DFT results

optPBE-vdW run on PbSn2Se3 (Immm), biaxially strained by +2.25% in the (001) plane finished: energy relative to the unstrained structure = 7.197 meV per atom, average in-plane stress (σxx + σyy)/2 (tensile > 0) = 1.782 GPa
SevenNet-l3i5 (machine-learned potential) run on Cd7HgS7Se (R3m) finished: second-order elastic constant C44 = 13.46 GPa, Poisson's ratio (Voigt–Reuss–Hill average) = 0.366, speed of sound (longitudinal, polycrystalline) = 3.805 km/s, transverse elastic wave velocity in the polycrystal = 1.750 km/s, θD from elastic constants = 196.2 K
hybrid DFT (HSE06) run on Be2HgZnTeSe3 (Cm), biaxially strained by -1.6% in the (001) plane finished: computed band gap = 1.51 eV
HSEsol run on CaIrPb2 (Cmcm), +1% biaxial strain in the (001) plane finished: density of states within about 0.2 eV of the Fermi energy = 0.394 states/eV per atom, energy relative to the unstrained structure = 1.113 meV per atom, average in-plane stress (σxx + σyy)/2 (tensile > 0) = 0.883 GPa
hybrid DFT (HSE06) run on Na2ZnF4 (I4/mmm) finished: electron effective mass = 0.53 mₑ
hybrid DFT (HSE06) run on Co9AuSn2 (P-3m1) finished: density of states within about 0.4 eV of the Fermi energy = 0.284 states/eV per atom, spin polarisation near the Fermi level = -16.35 %, max. atomic spin moment ms = 2.127 μ_B
DFT-PBEsol run on PdNiIn2Bi (P3m1) finished: density of states within about 0.2 eV of the Fermi energy = 0.513 states/eV per atom
HSE06+D3 run on GeF4 (I-43m) finished: energy at which optical absorption first reaches 10 per micrometre = 8.634 eV, reflectivity at 589 nm = 1.866 %, refractive index n (λ = 589 nm) = 1.316, optical extinction coefficient at a wavelength of 589 nm = 0.000, refractive index n (λ = 193 nm) = 1.385, optical extinction coefficient at a wavelength of 193 nm = 0.000
PET-OMat-S (machine-learned potential) run on In3AlP4 (R-3m), +3% [0001] uniaxial strain finished: energy relative to the unstrained structure = 5.096 meV per atom, uniaxial tensile stress (negative in compression) = 2.769 GPa
hybrid DFT (HSE06) run on Sn3ZnTe4 (R-3m) finished: V/N = 29.8 Å³ per atom
SevenNet-l3i5 (machine-learned potential) run on Cu2C2N2TeSe (P3m1) finished: bulk modulus K = 37 GPa
WC run on RuGe2 (P4/mmm), at the lattice parameters of RuSi2 finished: density of states within about 0.2 eV of the Fermi energy = 0.306 states/eV per atom
DFT (r2SCAN) run on CrMnIrNi (Pmmm) (remark: not the ground state; doubtful; without LO-TO splitting) finished: ω_max(Γ) = 267 1/cm
rMGGAC run on Cs3KAg2As2 (Pm), on the lattice of Cs3KAg2P2 (remark: doubtful) finished: electron effective mass = 0.52 mₑ
DFT-PBEsol run on Na2HgSnCl6 (R3) finished: modulus of rigidity (Hill average) = 7.69 GPa, E_Hill = 21.16 GPa, second-order elastic constant C11 = 38.47 GPa, second-order elastic constant C12 = 23.78 GPa, second-order elastic constant C13 = 23.58 GPa
r²SCAN+D3(BJ) run on COS (R3m) finished: bulk modulus K = 7 GPa